| compound | symmetry | system | method | remark | log10 of the diffusivity in m²/s (100 °C) | log10 of the diffusivity in m²/s (400 °C) | log10 of the diffusivity in m²/s (800 °C) | activation energy of diffusion (Arrhenius slope at 400 °C) [eV] | log10 of the diffusion prefactor D0 in m²/s (400 °C) |
|---|---|---|---|---|---|---|---|---|---|
| cubic rhodium | Fm-3m | migration of the N interstitial | r2SCAN+rVV10 + harmonic transition-state theory on rescaled r2SCAN geometries and vibrations | the same calculation in r2SCAN missed its lab check on diffusivities | -23.7 | -15.9 | -12.3 | 1.28 | -6.3 |
| orthorhombic iridium monosilicide | Pnma | migration of the H interstitial, no tunneling, in the slowest direction, along [100] | RPBE + harmonic transition-state theory on rescaled r2SCAN geometries and vibrations | not checked against measurements | -12.3 | -9.7 | -8.5 | 0.42 | -6.5 |
| cubic cobalt aluminide | Pm-3m | migration of the F interstitial | RPBE + harmonic transition-state theory on rescaled r2SCAN geometries and vibrations | not checked against measurements; run without spin, though r2SCAN would give the crystal moments; most of the impurity would be trapped at vacancies, so a measured diffusivity would be lower | -8.6 | -7.9 | -7.5 | 0.13 | -6.9 |
| cubic copper | Fm-3m | migration of the S interstitial | RPBE + harmonic transition-state theory on rescaled r2SCAN geometries and vibrations | not checked against measurements; the small cell strains the saddle, raising its energy; most of the impurity would be trapped at vacancies, so a measured diffusivity would be lower | -13.4 | -10.2 | -8.7 | 0.54 | -6.1 |
| hexagonal titanium | P6_3/mmc | migration of the C interstitial, in the slowest direction, along [001] | r2SCAN + harmonic transition-state theory | this method missed its lab check on diffusivities | -34.5 | -21.8 | -15.8 | 2.12 | -5.8 |
| Co | Fm-3m | C migration by the interstitial mechanism, ferromagnetic | r2SCAN + harmonic transition-state theory on rescaled RPBE geometries and vibrations | the same calculation in RPBE missed its lab check on diffusivities; this functional tends to overestimate metals' moments | -27.8 | -17.9 | -13.3 | 1.65 | -5.5 |
| cubic trinickel silicide | Pm-3m | migration of the O interstitial | r2SCAN + harmonic transition-state theory | not checked against measurements | -18.8 | -13.2 | -10.6 | 0.93 | -6.2 |
| AuAl2 | Fm-3m | Cl migration by the interstitial mechanism | r2SCAN+rVV10 + harmonic transition-state theory on rescaled r2SCAN geometries and vibrations | not checked against measurements; the barrier differs much at the rougher settings that chose the path; most of the impurity would be trapped at vacancies, so a measured diffusivity would be lower; reaching this path from the most stable site may cost more | -11.8 | -10.0 | -9.1 | 0.31 | -7.6 |
| Ti5Si3 | P63/mcm | O migration by the interstitial mechanism, in the slowest direction, within the (001) plane | RPBE + harmonic transition-state theory on rescaled r2SCAN geometries and vibrations | not checked against measurements | -64.2 | -38.0 | -25.9 | 4.34 | -5.5 |
| TaC | Fm-3m | Cl migration by the interstitial mechanism, at rest Cl takes a site of C and pushes that atom out | r2SCAN + harmonic transition-state theory | not checked against measurements; the small cell strains the interstitial, raising its energy; the small cell strains the saddle, raising its energy; a lower path may have been missed; most of the impurity would be trapped at vacancies, so a measured diffusivity would be lower | -56.8 | -34.8 | -24.6 | 3.66 | -7.4 |
| tetragonal ruthenium dioxide | P4_2/mnm | migration of the H interstitial, no tunneling, in the fastest direction, along [001] | r2SCAN + harmonic transition-state theory | not checked against measurements; run without spin, though r2SCAN would give the crystal moments | -16.6 | -11.9 | -9.6 | 0.79 | -5.9 |
| hexagonal ruthenium | P6_3/mmc | migration of the C interstitial, in the fastest direction, along [001] | PBEsol + harmonic transition-state theory on rescaled r2SCAN geometries and vibrations | the same calculation in r2SCAN missed its lab check on diffusivities | -27.8 | -18.2 | -13.7 | 1.61 | -6.1 |